* reactant complex of the gas-phase oxidative addition Rh(C2H4)(acac) + H2S → RhH(C2H4)(acac)(SH), singlet; acac: acetylacetonate: PBE0-D3(BJ)//ωB97X-D3(BJ) (remark: not checked against measurements) enthalpy change from the free reactants at 298 K -131.9 kJ mol⁻¹
* pre-reaction complex of the gas-phase ligand exchange W(CH3)6 + Zn(C2H5)2 → W(C2H5)(CH3)5 + Zn(C2H5)(CH3), spin singlet: PBE0-D3(BJ)//ωB97X-D3(BJ) (remark: not checked against measurements) enthalpy change from the free reactants at 298 K -17.6 kJ mol⁻¹
* intermediate of the gas-phase protolysis Pt(CH3)2CpCl + HCl → Pt(CH3)CpCl2 + CH4, singlet state, with the old Pt-C and the new H-C as its only reacting bonds: r2SCAN-D4//ωB97X-D3(BJ) (remark: not checked against measurements) enthalpy change from the free reactants at 298 K 126.6 kJ mol⁻¹
* product complex of the gas-phase ligand exchange Nb((CH3)3CN)(N(CH3)2)3 + SiH(CH3)3 → NbH((CH3)3CN)(N(CH3)2)2 + Si(CH3)3(N(CH3)2), spin singlet: PW6B95-D3(BJ)//ωB97X-D3(BJ) (remark: not checked against measurements) enthalpy change from the free reactants at 298 K -2.0 kJ mol⁻¹